DFT results

TiBi₂, (101)-oriented film, t ≈ 9 Å, outermost Bi atoms replaced with Sb by DFT (PBEsol) -> work function Φ 4.1 eV
HP2-SiS₂ (P2₁/c), substitutional Au impurity at the Si site (Au_Si) (site 3 of 3), 1-in-12 replacement by r2SCANh -> theoretical largest gap near E_F 2.616 eV, theoretical ε(lowest unoccupied) − ε(highest occupied) 0.807 eV, total magnetization of the cell 1 Bohr magnetons, maximum atom-resolved spin moment 0.235 Bohr magnetons
ZnGeH₆ (R-3), substitutional Li impurity at the Zn site (Li_Zn), 1-in-4 replacement by DFT (r2SCAN) -> lattice parameter a 4.568 angstrom, lattice constant c 12.10 angstrom, mean distance between the dopant and its 6 nearest neighbours 1.957 angstrom, volumetric strain based on volume per atom -9.555 %
BaFe₄Sb₁₂ (Im-3), substitutional Os impurity at the Fe site (Os_Fe), 1-in-8 replacement by DFT (PBEsol) -> lattice parameter a 9.137 angstrom, mean distance between the dopant and its 6 nearest neighbours 2.618 angstrom, volumetric strain based on volume per atom 1.117 %
TaRhCu2 (I-4m2), neutral Ta vacancy, 36-atom cell by DFT (r2SCAN) -> average DOS within approximately ±0.4 eV of the Fermi level 0.400 states/eV per atom
HfCuZn (P-62m) by DFT (PBEsol) -> lowest optical phonon frequency at Γ (imaginary shown as negative) 95.47 cm^-1
Mg₂SiO₄ (Cmc2₁), substitutional Mn impurity at the Mg site (Mn_Mg) (6-fold site), 1-in-12 replacement by hybrid DFT (HSE06) -> lattice parameter a 2.764 angstrom, lattice parameter b 9.429 angstrom, lattice constant c 9.387 angstrom, mean distance between the dopant and its 6 nearest neighbours 2.126 angstrom, volumetric strain based on volume per atom 1.093 %
Cr₂₃C₆ (Fm-3m) by DFT (r2SCAN) -> average DOS within approximately ±0.4 eV of the Fermi level 0.783 states/eV per atom
ScTlSe₂ (R-3m) by hybrid DFT (HSE06) -> theoretical E_gap 1.1 eV
Bi₂InSe₄Cl (C2/m), neutral Bi vacancy defect (Vac_Bi), 24-atom host supercell, chemical potentials taken from the elemental phases by rev-vdW-DF2 (remark: doubtful: it includes the strain energy of another functional's geometry) -> energy of formation 3.4 eV
Ti₃Cu₄Si₄ (Immm) by DFT (r2SCAN) -> density 5.687 g/cm3, mean nearest-neighbour (NN) spacing 2.399 angstrom, lattice parameter a 3.762 angstrom, lattice parameter b 6.324 angstrom, lattice constant c 12.52 angstrom, mean interatomic distance between titanium and its 6 nearest neighbouring atoms 2.717 angstrom
Ti5Si3 (P63/mcm), Sb substituting for Ti (15-fold site), 1 in 20 by TM -> average DOS within approximately ±0.4 eV of the Fermi level 0.769 states/eV per atom
FePt₂Ga (I4/mmm) by hybrid DFT (HSE06) (remark: doubtful: it includes the strain energy of another functional's geometry) -> formation energy from the elements -0.7 eV atom⁻¹
(001)-oriented TlHfSe₂Cl surface (P2₁/m), film 8.5 angstroms in thickness by r2SCAN+rVV10 -> E_vac − E_VBM 5.9 eV
Al₂Ga₃Sb₃Se₃ (Pmm2) by PET-OMat-S (machine-learned potential) -> polycrystalline shear modulus in the Voigt-Reuss-Hill approximation 19.16 GPa, aggregate Young's modulus Y (VRH) 47.75 GPa, maximum zone-centre phonon frequency ω_max of the modelled cell 336.0 cm^-1, energy relative to the composition-weighted average of Al₅Sb₃Se₃ and Ga₅Sb₃Se₃ in their Pmm2 forms 17.25 meV atom⁻¹, Poisson's ratio (Voigt–Reuss–Hill average) 0.246, polycrystalline longitudinal elastic wave velocity v_l 3.581 km/s
Rb6Tl3As2P (C2) by PBEsol+D3 (remark: doubtful: it includes the strain energy of another functional's geometry) -> formation energy from the elements -0.3 eV atom⁻¹